Calculated properties

Within r²SCAN, Be on Al's site next to Zr on Al's site in wurtzite AlN (P63mc) (charge +1, C1 symmetry, atom: the defect's Be, with 3 N as neighbours) is found to have an on-site force constant along the stiffest axis (all other atoms fixed) of 15.6 eV/Å², a second-largest eigenvalue of the single-atom Hessian (all other atoms frozen) of 13.2 eV/Å² and a minimum principal value of the onsite force-constant tensor Φii (all other atoms clamped) of 6.68 eV/Å².

A Ga atom (bonded to 4 O; 2.81 Å from the defect) at interstitial H (charge -1; as a hydroxyl; nearest metals Zn at 2.4 Å, Zn at 2.5 Å, Ga at 2.6 Å, Ga at 2.8 Å and Zn at 3.0 Å) in amorphous gallium zinc oxide with an atomic Ga:Zn ratio of 1:1 was studied in LAK on r2SCAN geometries (remark: such values missed their lab check; a learned potential made the glass; metals trap two of the electrons; includes a lasting rearrangement of the glass), where its quadrupole interaction constant C_Q of the ⁷¹Ga nucleus equals 6.4 MHz.

An O atom (bonded to 1 In and 2 Ga; 3.05 Å from the defect) at interstitial H (charge -1; as a hydroxyl; nearest metals Ga at 2.5 Å, In at 2.7 Å, In at 2.8 Å, In at 3.0 Å and In at 3.1 Å) in amorphous In-Ga oxide (In:Ga = 2:1) was studied in LAK on r2SCAN geometries (remark: such values missed their lab check; a learned potential made the glass; it may ionize in a larger cell; metals trap two of the electrons, and in HSE06 such forms are almost never as stable as charge +1; includes a lasting rearrangement of the glass), where its C_Q(¹⁷O) equals 5.49 MHz.

A surface O atom (bonded to H and Zr, and to Al of the adsorbate; 0.9 Å above the adsorbate-free surface's top heavy atom) beside intact adsorbed AlEt3 on hydroxylated (1̄11) face of monoclinic-phase ZrO₂ bearing 4.5 bridging OH groups per square nanometer (coverage 0.75 × 10¹⁴ cm⁻²) was studied in r2SCAN ΔSCF on r2SCAN+rVV10 geometries (remark: its lab check passed, but had no case like this; a bond of the surface opens), where its O 1s BE (vs. E_vac of the adsorbate-free surface, one-point calibration to experiment) equals 536.47 eV, its O 1s relative binding energy (substrate line set to zero) equals 1.81 eV, its O 1s CLS in the initial-state approximation, relative to the substrate peak equals 0.46 eV and its final-state contribution to the O 1s core-level shift relative to the substrate peak equals 1.35 eV.

Mo₄₅N₃₀O₂₅ (amorphous) (simulated melt quench, clamped nuclei) was studied in LDA + Kubo-Greenwood on PBEsol geometries (remark: the same calculation in r2SCAN missed its lab check on glasses; the true value may be far higher, owing to localization; a learned potential made the glass), where its residual dc resistivity equals 320 uOhm cm.

An ordered monolayer of the phosphonic acid C11H25O3P (R-PO(OH)2 → RPO3H* + ½ H2, R = undecyl) on bare Ir(111) (4.49 molecules per nm², 2 per cell) was studied in rev-vdW-DF2 (remark: this kind of calculation missed its lab check), where its ML thickness (top atom of uncoated substrate to top atom of film, leaving out H) equals 14.7 Å.

Within r2SCAN+rVV10, the clean SrO-terminated tetragonal SrTiO₃(001) surface after substitution of 5.0 O nm⁻² by 2 Cl each (periodic surface cell, 1.21 nm² in area) (remark: a rebuilt layer, which a real surface needn't reach) is found to have an average Bader atomic charge before the modification, for lifted surface Sr bonded to 5 of the added Cl of 1.61 e, a post-modification mean Bader charge, lifted surface Sr bonded to 5 added Cl of 1.64 e, a mean intact Sr–O back-bond length prior to modification for a raised surface Sr atom that binds 5 added Cl of 2.754 Å and a mean intact Sr–O back-bond length after modification for a raised surface Sr atom bound to 5 added Cl of 2.491 Å.

Within rev-vdW-DF2, CH₂OH adsorbed on the Ru(0001) surface with 2.5 preadsorbed acetylacetonate ligands per nm² (1.59 nm² cell, acac: acetylacetonate) (remark: this method missed its lab check on clean surfaces) is found to have a ΔEf (vs. CH₄(g), H₂O(g), H₂(g)) of 0.88 eV.

One impact of a neutral 25 eV Cl atom on clean (100) surface of silicon with buckled dimers in a p(2×2) arrangement (incidence along the surface normal, lateral distance 1.79 Å to an Si at the top and 0.84 Å to an Si 1.4 Å below the top, slab temperature 0 K, at peak projectile force) was studied in r2SCAN+rVV10 on r2SCAN geometries (remark: not checked against measurements; one trajectory, not a mean), where its potential energy relative to the slab at rest and the projectile at infinity equals 5.18 eV.

Within HISS, the C self-interstitial in diamond (C) (total magnetization (μB): 1 for q = +1, 0 for q = 0) (remark: the spin is unsure; may be a broken-symmetry spin state; this method missed its lab check) is found to have a donor level (+/0) above Ev of 1.25 eV and a donor level (+/0) below Ec of 4.77 eV.

F on O's site next to Ga on Mg's site in MgO (Fm-3m) (charge +1, spin 1/2, about C4v symmetry, nucleus: O with 5 Mg at 2.09 to 2.13 Å and 1 Ga at 2.15 Å, 2.15 Å from the atom with the most spin, mean of 4 alike) was studied in r2SCAN on HSE06 geometries (remark: this charge is never the stable one; in a test radical the isotropic part was over 25% off the all-electron value), where its ¹⁷O A_iso equals -109 MHz and its electron–nuclear dipolar coupling constant T for ¹⁷O (A∥ = A_iso + 2T) equals -13.0 MHz.

Within HSE06, the H-N pair (Hᵢ–N_O) in A-type La₂O₃ (charge -1, spin 1/2, on the O site with 6 La at a mean 2.73 Å, about C3v symmetry, nucleus: La with 7 O at 2.36 to 2.82 Å, 4.23 Å from the atom with the most spin, mean of 3 alike) (remark: hardly checked against measurements for such a metal; this charge is never the stable one; the orbital term is left out, and may be large; the isotropic part lacks core polarization) is found to have a smallest-magnitude principal value of the ¹³⁹La hyperfine tensor of -5.43 MHz, an intermediate-magnitude principal value of the ¹³⁹La hyperfine tensor of -11.2 MHz and an eigenvalue of the ¹³⁹La hyperfine interaction tensor with the largest absolute value of -12.4 MHz.